Calculated properties

InGaZnO4 (amorphous), H atom (neighbours Zn at 1.72 Å (which has 3 O), Zn at 1.81 Å (4 O); nearest O at 2.46 and 2.49 Å; H at 2.21 Å) with the most spin in its sphere at an O vacancy holding two H (charge +1; as two H on metals; the missing O was bonded to 1 Ga and 3 Zn; nearest metals Zn at 1.8 Å, Zn at 1.9 Å, Zn at 2.6 Å, Ga at 3.1 Å and In at 3.4 Å) by DFT-r2SCAN (remark: a learned potential made the glass; the structure isn't a minimum in HSE06; this form is never the stable one in HSE06) => s contribution to the local spin moment in the PAW sphere 0.184 electrons